| Formula | Symmetry | Case | Method | Remark | Result | lab value |
|---|---|---|---|---|---|---|
| AuCoS<sub>2</sub> | No. 13 | - | r2SCAN meta-GGA | - | calculated band-gap energy 0.17 eV | - |
| PbTe<sub>2</sub> | No. 205 | - | GGA-PBEsol | doubtful: the gap is so narrow that the bands may be crossed or inverted | calculated minimum vertical band gap 0.423 eV | - |
| SrCu | P63/mmc | Zn substituting for Cu (site 2 of 2), 1 in 16 | r2SCAN meta-GGA | doubtful | density of states within about 0.4 eV of the Fermi energy 0.601 states/eV per atom | - |
| ScSnSbTe<sub>4</sub> | No. 8 | - | evGW0@r2SCAN | - | calculated band-gap energy 0.65 eV | - |
| Li<sub>4</sub>OsH<sub>6</sub> | No. 167 | Rh dopant on an Os site, 1 in 4 | MS1 | - | energy of substitution 0.38 eV | - |
| Sr<sub>4</sub>TeSeH<sub>4</sub> | No. 10 | - | HSE06 hybrid DFT | doubtful | hole effective mass (harmonic mean over directions) 0.737 m₀ | - |
| AlB2-type BaGa<sub>2</sub> | - | - | TM | doubtful: it includes the strain energy of another functional's geometry | ΔH<sub>f</sub> -0.48 eV/atom | - |
| perovskite manganese(II) titanate | - | (1 0 0)-oriented surface, 10.6 Å film | HSE06 hybrid DFT | not the ground state | max. atomic spin moment m<sub>s</sub> 4.561 Bohr magnetons | - |
| Ba2CoB2O6 | C2/m | - | GGA-PBEsol | not the ground state; without LO-TO splitting | maximum zone-center phonon frequency (no LO-TO splitting) 1205 1/cm | - |
| chalcopyrite AIS | - | Cr dopant on an Ag site, 1 in 8 | PBEsol+U | - | calculated occupied-unoccupied gap 0.000 eV | - |
| CdSn<sub>5</sub>Se<sub>6</sub> | No. 12 | - | LAK | - | calculated minimum vertical band gap 0.503 eV | - |
| Cs<sub>3</sub>PdH<sub>5</sub> | No. 127 | neutral H vacancy (6-fold site), 36-atom cell | GGA-PBEsol | - | total magnetic moment per cell 0.928 Bohr magnetons; max. atomic spin moment m<sub>s</sub> 0.020 Bohr magnetons | - |
| Ti<sub>3</sub>Pd<sub>2</sub> | No. 123 | - | r2SCAN meta-GGA | - | density of states within about 0.2 eV of the Fermi energy 0.985 states/eV per atom; spin polarisation of the electronic states near the Fermi level 10.09 %; max. atomic spin moment m<sub>s</sub> 0.733 Bohr magnetons | - |
| Pd2AuTe6 (10-10) surface | P-31m, trigonal | 12.3 Å thick film | r2SCAN meta-GGA | - | density of states within about 0.2 eV of the Fermi energy 0.492 states/eV per atom | - |
| LaTi7Ni4 | I-4m2 | middle pair | GGA-PBEsol | - | density of states within about 0.4 eV of the Fermi energy 1.392 states/eV per atom; defect pairing energy (negative when pairing is favourable) -0.276 eV | - |
| Ta6Ga5 | P63/mmc | neutral Ga interstitial, 44-atom cell, Ta-rich | PET-OMAD-S (machine-learned potential) | - | formation energy 0.33 eV | - |
| Ti5GeSi2 | Fmmm | neutral Ti vacancy (11-fold site), 32-atom cell, from the pure elements | r2SCAN+SOC | doubtful: it includes the strain energy of another functional's geometry | formation energy 2.86 eV | - |
| wurtzite-stannite Ag<sub>2</sub>HgSnS<sub>4</sub> | - | - | DFT-LDA | - | calculated band-gap energy 0.00 eV | band gap = 1.32 eV (wurtzite-stannite) |
| CrMnRh6 | P-6m2 | neutral B interstitial, 24-atom cell, from the pure elements | HSE06 hybrid DFT | doubtful: it includes the strain energy of another functional's geometry | formation energy 0.51 eV | - |
| WMoS<sub>2</sub>Se<sub>2</sub> | No. 187 | vanadium dopant on a W site (next to 6 S), 1 in 6 | vdW-DF-C09 | doubtful: it includes the strain energy of another functional's geometry | energy of substitution -0.43 eV | - |
| Nb<sub>4</sub>Cr<sub>2</sub>RuPd | No. 6 | - | rMS-RPBEl | - | magnetization M 0.34 Bohr magnetons per atom | - |
| PbBiO<sub>2</sub>F | No. 11 | - | GGA-PBEsol | - | lowest zone-center optical phonon frequency (negative if imaginary) 57.59 1/cm | - |
| titanium sesquisulfide | No. 148 | - | OFR2 | - | density of states within about 0.4 eV of the Fermi energy 0.636 states/eV per atom | - |
| L12 Fe<sub>3</sub>Pt | - | Ti dopant on a Pt site, 1 in 8 | GAM | doubtful | density of states within about 0.4 eV of the Fermi energy 1.021 states/eV per atom; spin polarisation of the electronic states near the Fermi level -71.25 %; total magnetic moment per cell 70.45 Bohr magnetons; max. atomic spin moment m<sub>s</sub> 2.942 Bohr magnetons | - |
| TaWN<sub>2</sub> | No. 156 | (11-20)-oriented surface, 4.5 Å film | GGA-PBEsol | doubtful: the cells may differ in a second way, such as a distortion that only some of them made, so their differences needn't come from the stated change | surface energy per unit area 1.59 J m⁻² | - |
| TaSn3SSe7 | Pm | sheet, 2 layers | rev-vdW-DF2 | - | work function Φ 5.50 eV | - |
| MgCd<sub>2</sub>SeTe<sub>2</sub> | No. 5 | S dopant on a Se site, 1 in 4 | optB88-vdW | - | calculated width of the largest electronic gap close to E<sub>F</sub> 0.525 eV; calculated occupied-unoccupied gap 0.525 eV | - |
| CuZn<sub>2</sub>GaTe<sub>4</sub> | No. 121 | As dopant on a Te site, 1 in 20 | r2SCAN meta-GGA | - | calculated width of the largest electronic gap close to E<sub>F</sub> 1.130 eV; calculated occupied-unoccupied gap 0.000 eV | - |
| Ti5TaCo4 | P4/mmm | - | r2SCAN+rVV10 | - | density of states within about 0.2 eV of the Fermi energy 0.682 states/eV per atom; spin polarisation of the electronic states near the Fermi level 37.36 %; max. atomic spin moment m<sub>s</sub> 1.407 Bohr magnetons | - |
| FePd<sub>8</sub>CuNi | No. 8 | - | r2SCAN meta-GGA | - | magnetization M 0.62 Bohr magnetons per atom | - |
| FeBiO<sub>4</sub> | No. 109 | (1 1 0)-oriented surface, 9.7 Å film | PBEsol+DMFT | - | calculated band-gap energy 0.00 eV | - |
| Au<sub>5</sub>Zn<sub>4</sub>Al | No. 123 | (1 1 0)-oriented surface, 6.7 Å film | HSE06 hybrid DFT | doubtful | density of states within about 0.2 eV of the Fermi energy 0.261 states/eV per atom | - |